Calculated properties

According to hybrid DFT (HSE06), Rh₅Al₃ (space group Cmmm) has a DOS within ~0.2 eV of E_F of 0.322 states/eV per atom.

At the DFT-PBEsol level, NiLi₆ (space group R-3m) shows a DOS within ~0.2 eV of E_F of 0.436 states/eV per atom.

At the SCAN level, AlCo3 (space group Pm-3m) shows a DOS within ~0.2 eV of E_F of 0.412 states/eV per atom, a ⟨v_F⟩ of 3.173 10⁵ m/s, a spin polarization near the Fermi level of -19.05 % and a largest single-site spin moment (m_max) of 1.514 Bohr magnetons.

At the optB86b-vdW+SOC level, NiCuAl₂ (space group P4/mmm) shows a DOS within ~0.2 eV of E_F of 0.215 states/eV per atom.

At the rVV10 level, V5Se2 (space group I4/mmm) (+1.5% shear strain between [100] and [001]) shows a DOS within ~0.2 eV of E_F of 1.013 states/eV per atom, an E_strained − E_unstrained of 0.094 meV/atom and a shear stress σ_s of 0.149 GPa.

At the DFT (r2SCAN) level, Co₅Al₄Si (space group P4/mmm) shows a DOS within ~0.2 eV of E_F of 0.318 states/eV per atom and a largest single-site spin moment (m_max) of 0.708 Bohr magnetons.

At the DFT-PBEsol level, Mn₂CoPt₂Fe₃ (space group Amm2) shows a DOS within ~0.2 eV of E_F of 0.780 states/eV per atom, a spin polarization near the Fermi level of -32.27 % and a largest single-site spin moment (m_max) of 3.295 Bohr magnetons.

According to DFT (LDA), Au₂Pd₃NiIn₂ (space group Amm2) has a DOS within ~0.2 eV of E_F of 0.341 states/eV per atom.